DFT results

With r2SCAN, we obtain for a Si dangling bond (back-bonded to two Ge and one Si) near the HfO₂/SiO₂/Si₀.₇₅Ge₀.₂₅(001) interface with Si₀.₇₅Ge₀.₂₅ strained to Si (0.6 Å into the Si0.75Ge0.25 from interface 4, the lower (001) face of Si0.75Ge0.25 against SiO2, total charge 0, reaction: Si-H + H2O → Si-OH + H2) (remark: one path at one site in one model; only H's modes are counted; not checked against measurements) a zero-point correction to the forward barrier (with hydrogen) of -0.138 eV, a zero-point correction to the forward barrier (with deuterium) of -0.098 eV, a zero-point correction to the reverse barrier (with hydrogen) of 0.002 eV, a zero-point correction to the reverse barrier (with deuterium) of 0.001 eV, a zero-point correction to the reaction energy (with hydrogen) of -0.140 eV and a zero-point correction to the reaction energy (with deuterium) of -0.099 eV.
Calculations on a regular Si-O bond near the interface of HfO2/nitrided SiO2 on Si(001) (1.4 Å into the amorphous SiO2 from interface 2, the first interface of SiO2 with HfO2, total charge 0, reaction: Si-O + H2O → Si-OH + H-O) with r2SCAN (remark: one path at one site in one model; the reactants have a lower arrangement; only H's modes are counted, with one too many at the saddle; not checked against measurements) yield a zero-point correction to the forward barrier (with hydrogen) of 0.002 eV, a zero-point correction to the forward barrier (with deuterium) of 0.002 eV, a zero-point correction to the reverse barrier (with hydrogen) of 0.032 eV, a zero-point correction to the reverse barrier (with deuterium) of 0.023 eV, a zero-point correction to the reaction energy (with hydrogen) of -0.030 eV and a zero-point correction to the reaction energy (with deuterium) of -0.021 eV.
With r2SCAN, we obtain for a regular bond between Si and O near the interface of amorphous SiO₂ on β-phase Ga₂O₃(2̄01) (1.7 Å into the amorphous SiO2 from interface 1, total charge 0, reaction: Si-O + HF → Si-F + H-O) (remark: one path at one site in one model; the bonds that change differ from those named; an end point may not be fully relaxed; the top is that of the reactants' approach, before the bond breaks; the reactants have a lower arrangement; only H's modes are counted; not checked against measurements) a zero-point correction to the forward barrier (with hydrogen) of -0.027 eV, a zero-point correction to the forward barrier (with deuterium) of -0.019 eV, a zero-point correction to the reverse barrier (with hydrogen) of 0.044 eV, a zero-point correction to the reverse barrier (with deuterium) of 0.031 eV, a zero-point correction to the reaction energy (with hydrogen) of -0.070 eV and a zero-point correction to the reaction energy (with deuterium) of -0.050 eV.
With r2SCAN, we obtain for a C dangling bond (backed by three Si, a C adatom over a second-layer C) near the interface of nitrided SiO2 on the polar faces of 4H-SiC (0.5 Å into the amorphous SiO2 from interface 1, the Si face, (0001), of 4H-SiC against nitrided SiO2, total charge -1, reaction: C-H + H in a bond of the channel → bare C + H2) (remark: one path at one site in one model; the bonds that change differ from those named; a lower spin state wasn't relaxed; only H's modes are counted; the same calculation in HSE06 missed its lab check) a zero-point correction to the forward barrier (with hydrogen) of -0.213 eV, a zero-point correction to the forward barrier (with deuterium) of -0.151 eV, a zero-point correction to the reverse barrier (with hydrogen) of -0.050 eV, a zero-point correction to the reverse barrier (with deuterium) of -0.035 eV, a zero-point correction to the reaction energy (with hydrogen) of -0.163 eV and a zero-point correction to the reaction energy (with deuterium) of -0.115 eV.
Calculations on an N-vacancy defect near the interface of pseudomorphically strained Al₀.₂₅Ga₀.₇₅N on GaN(0001) (1.6 Å into the GaN from interface 1, the Ga face, (0001), of GaN against Al0.25Ga0.75N, total charge +1, reaction: the N vacancy + H2 → 2 H on its cations) with r2SCAN (remark: one path at one site in one model; only H's modes are counted; not checked against measurements) yield a zero-point correction to the forward barrier (with hydrogen) of -0.093 eV, a zero-point correction to the forward barrier (with deuterium) of -0.066 eV, a zero-point correction to the reverse barrier (with hydrogen) of -0.029 eV, a zero-point correction to the reverse barrier (with deuterium) of -0.021 eV, a zero-point correction to the reaction energy (with hydrogen) of -0.064 eV and a zero-point correction to the reaction energy (with deuterium) of -0.045 eV.
Calculations on an O vacancy near the interface of SiO2 on Si0.5Ge0.5(001) strained to Si (0.1 Å into the amorphous SiO2 from interface 1, total charge 0, reaction: Si-Si + H2 → Si-H + H-Si) with r2SCAN (remark: one path at one site in one model; an end point may not be fully relaxed; only H's modes are counted; not checked against measurements) yield a zero-point correction to the forward barrier (with hydrogen) of -0.018 eV, a zero-point correction to the forward barrier (with deuterium) of -0.013 eV, a zero-point correction to the reverse barrier (with hydrogen) of -0.098 eV, a zero-point correction to the reverse barrier (with deuterium) of -0.069 eV, a zero-point correction to the reaction energy (with hydrogen) of 0.080 eV and a zero-point correction to the reaction energy (with deuterium) of 0.056 eV.
Calculations on the near-interface indium dangling bond (backed by two phosphorus atoms and one oxygen atom) in a stack of HfO₂ on indium-terminated InP(001) (0.9 Å into the InP from interface 2, the lower cation-terminated (001) face of InP against HfO2, total charge 0, reaction: In• + NH3 → In-NH2 + H) with r2SCAN (remark: one path at one site in one model; the released atom ends up bonded, not free; only H's modes are counted, with one too many at the saddle; not checked against measurements) yield a zero-point correction to the forward barrier (with hydrogen) of -0.214 eV, a zero-point correction to the forward barrier (with deuterium) of -0.151 eV, a zero-point correction to the reverse barrier (with hydrogen) of -0.071 eV, a zero-point correction to the reverse barrier (with deuterium) of -0.050 eV, a zero-point correction to the reaction energy (with hydrogen) of -0.143 eV and a zero-point correction to the reaction energy (with deuterium) of -0.101 eV.
Calculations on a Si dangling bond (backed by three Si, a centre of the Pb family) near the interface of SiO₂/Si₀.₇₅Ge₀.₂₅(110) interface with the Si₀.₇₅Ge₀.₂₅ strained to Si (0.9 Å into the Si0.75Ge0.25 from interface 1, total charge 0, reaction: Si-H + HF → Si-F + H2) with r2SCAN (remark: one path at one site in one model; only H's modes are counted; not checked against measurements) yield a zero-point correction to the forward barrier (with hydrogen) of -0.128 eV, a zero-point correction to the forward barrier (with deuterium) of -0.091 eV, a zero-point correction to the reverse barrier (with hydrogen) of -0.001 eV, a zero-point correction to the reverse barrier (with deuterium) of -0.001 eV, a zero-point correction to the reaction energy (with hydrogen) of -0.127 eV and a zero-point correction to the reaction energy (with deuterium) of -0.090 eV.
Calculations on the reaction Ta(HN(CH3)2)(N(CH3)2)4N* → Ta(N(CH3)2)4N* + HN(CH3)2* on N-terminated ε-TaN(10-11) with rev-vdW-DF2 yield a zero-point correction to the forward barrier of 0.01 eV.
With r2SCAN, we obtain for a near-interface Si dangling bond with three Si back-bonds at SiO₂/Si(001) (0.7 Å into the Si from interface 2, total charge -1, reaction: Si-H + H in a bond of the channel → bare Si + H2) (remark: one path at one site in one model; the bonds that change differ from those named; only H's modes are counted, with one too many at the saddle; the same calculation in HSE06 missed its lab check) a zero-point correction to the forward barrier (with hydrogen) of -0.097 eV, a zero-point correction to the forward barrier (with deuterium) of -0.068 eV, a zero-point correction to the reverse barrier (with hydrogen) of 0.004 eV, a zero-point correction to the reverse barrier (with deuterium) of 0.003 eV, a zero-point correction to the reaction energy (with hydrogen) of -0.101 eV and a zero-point correction to the reaction energy (with deuterium) of -0.071 eV.
With rev-vdW-DF2, we obtain for the reaction Ru(dmpd)2* + O* → Ru(CH3C(CH)CHC(CH2)CH3)(dmpd)* + OH* on Ru(0001) (dmpd: 2,4-dimethylpentadienyl) (remark: a lower path, on which other bonds change too, may exist; the barrier may be far too high, as the path may not begin at the reactant's lowest pose) a zero-point correction to the forward barrier of -0.13 eV.
With r2SCAN, we obtain for a Ga dangling bond (backed by two As and one O) near the interface of Al2O3 on cation-terminated In0.5Ga0.5As(001) (0.5 Å into the In0.5Ga0.5As from interface 1, the upper cation-terminated (001) face of In0.5Ga0.5As against Al2O3, total charge 0, reaction: Ga-H + H2O → Ga-OH + H2) (remark: one path at one site in one model; the products have a lower arrangement; only H's modes are counted, with one too many at the saddle; not checked against measurements) a zero-point correction to the forward barrier (with hydrogen) of -0.099 eV, a zero-point correction to the forward barrier (with deuterium) of -0.070 eV, a zero-point correction to the reverse barrier (with hydrogen) of 0.040 eV, a zero-point correction to the reverse barrier (with deuterium) of 0.028 eV, a zero-point correction to the reaction energy (with hydrogen) of -0.139 eV and a zero-point correction to the reaction energy (with deuterium) of -0.098 eV.